Simulation summary

According to r2SCAN meta-GGA, the (001) surface plane of K₂HgZn₂SiTe₆ (No. 15) has an ionization potential of 4.71 eV.
At the r2SCAN meta-GGA level, the (001) surface of Rb2Cu2TiS4 (P42/mcm) shows an ionization potential of 1.69 eV.
According to r2SCAN meta-GGA, the (100) surface plane of BeCr₂S₄ (No. 227) has an ionization potential of 5.81 eV.
At the r2SCAN meta-GGA level, the (201̄) surface plane of AlWO₄ (No. 12) shows an ionization potential of 5.73 eV.
At the r2SCAN meta-GGA level, the (001) surface plane of Pb₆ZrO₈ (No. 139) shows an ionization potential of 4.46 eV.
According to r²SCAN+rVV10, the (100) surface plane of alpha-molybdenum(VI) oxide has an ionization potential of 8.87 eV. Experiment gives MoO3 (Pnma) an ionisation energy of 9.5 eV.
According to r2SCAN meta-GGA, the (102) surface of CdBeSe2 (I-42d) has an ionization potential of 6.12 eV.
At the r²SCAN+U level, the (140) surface plane of NiMnO₃ (No. 62) shows an ionization potential of 6.69 eV.
According to r²SCAN+rVV10, the (100) surface plane of Mg₂ZnSe₆ (No. 14) has an ionization potential of 5.23 eV.
According to r²SCAN+rVV10, the (001) surface plane of KBeP₃O₉ (No. 19) has an ionization potential of 8.07 eV.
According to r²SCAN+rVV10, the (001) surface of GeSb2Te4 (C2/m) has an ionization potential of 4.61 eV.
According to r²SCAN+rVV10, the (010) surface plane of LiSi₂As₃ (No. 36) has an ionization potential of 5.10 eV.
According to r²SCAN+rVV10, the (010) surface plane of CsGa₃Sb₄ (No. 21) has an ionization potential of 1.63 eV.
According to r²SCAN+rVV10, the (201) surface plane of LuS₂ (No. 62) has an ionization potential of 4.82 eV.
At the r2SCAN meta-GGA level, the (116) surface plane of Cd₅GeAs₂S₄ (No. 115) shows an ionization potential of 5.55 eV.
At the r2SCAN meta-GGA level, the (100) surface of ZnMoO4 (I-4) shows an ionization potential of 8.40 eV.
At the r2SCAN meta-GGA level, the (111) surface of Ba2OsH6 (Fm-3m) shows an ionization potential of 2.64 eV.
According to r²SCAN+rVV10, the (110) surface plane of AgGe₂P₃ (No. 36) has an ionization potential of 5.30 eV.
According to r²SCAN+rVV10, the (100) surface plane of Ga₃N₂O₂F₁₁ (No. 12) has an ionization potential of 7.42 eV.
At the r²SCAN+rVV10 level, the (102) surface plane of ordered In₀.₂Al₀.₈As (No. 4) shows an ionization potential of 5.52 eV.
According to r2SCAN meta-GGA, the (110) surface plane of CuBTe₂ (No. 122) has an ionization potential of 4.85 eV.
At the r²SCAN+U level, the (11-20) surface of ScMo3O7(OH) (P63mc) shows an ionization potential of 5.31 eV.
At the r2SCAN meta-GGA level, the (110) surface plane of RuSiSe (No. 31) shows an ionization potential of 5.12 eV.
According to r2SCAN meta-GGA, the (101̄4) surface plane of InAl(BO₃)₂ (No. 148) has an ionization potential of 7.54 eV.